Calculated properties

According to r2SCAN+rVV10, Ti3Cd in Pm-3m (non-spin-polarized) has an E_f of 0.04 eV/atom.
According to r2SCAN meta-GGA, hexagonal perovskite Ba3MgIr2O9 has an E_f of -2.16 eV/atom.
At the r2SCAN meta-GGA level, Sc4MgRh in F-43m shows an E_f of -0.37 eV/atom.
Experiment gives LaAsO4 (P21/c) a formation enthalpy of -1556.9 kJ/mol (298 K). At the r2SCAN+rVV10 level, monazite-type lanthanum arsenate in P2_1/c shows an E_f of -2.66 eV/atom.
Experimentally, BiCuTe2 (phase not stated) has a formation enthalpy of -61.3 kJ/mol (298 K, EMF). According to r2SCANh, BiCuTe2 in P3m1 has an E_f of -0.19 eV/atom.
At the r2SCAN0 level, ordered Ba0.125Sr0.875ZrB2O6 in R-3 shows an E_f of -3.23 eV/atom.
At the r2SCAN meta-GGA level, FeCo6 in I4/mmm shows an E_f of -0.06 eV/atom.
At the r2SCAN meta-GGA level, TiSn2 in Fddd shows an E_f of -0.21 eV/atom.
According to HSEsol, Bi7V8ReO32 in P1 has an E_f of -1.96 eV/atom.
At the vdW-DF-cx level, AlGeSe in R-3m shows an E_f of -0.48 eV/atom.
According to HSE06+D3, molybdenum sulfide selenide in P6_3mc has an E_f of -0.85 eV/atom.
According to r2SCAN+rVV10, Hf6Co16Ge7 in Fm-3m has an E_f of -0.41 eV/atom.
At the HSE06+D3 level, Ge(TeO3)2 in P2_1/c shows an E_f of -1.25 eV/atom.
In experiments on ZnO (P63mc), the formation enthalpy is -348 kJ/mol, or -1.8 eV/atom (298 K). At the r2SCANh level, zinc(II) oxide shows an E_f of -1.67 eV/atom.
At the r2SCAN meta-GGA level, ZrAu in P4/mmm shows an E_f of -0.52 eV/atom.
At the r2SCAN+rVV10 level, Ca6Al2O in C2/m shows an E_f of -0.83 eV/atom.
At the r2SCAN meta-GGA level, ScCuSn in P6_3mc shows an E_f of -0.59 eV/atom.
At the r2SCAN meta-GGA level, orthorhombic Sr2Ge in Pnma shows an E_f of -0.65 eV/atom.
According to rev-vdW-DF2, InSnCl3 in R-3 has an E_f of -1.08 eV/atom.
According to r2SCAN+rVV10, KAgSn in Pnma has an E_f of -0.13 eV/atom.
At the HSE06+D3 level, Zn3TeSe2 in Cc shows an E_f of -0.72 eV/atom.
According to DFT (PBEsol), calcium orthotellurate in R-3 has an E_f of -2.45 eV/atom.
At the r2SCAN+rVV10 level, NaZn2F5 in Cmcm shows an E_f of -2.69 eV/atom.
According to DFT (PBEsol), MoPt2-type WPt2 has an E_f of -0.38 eV/atom.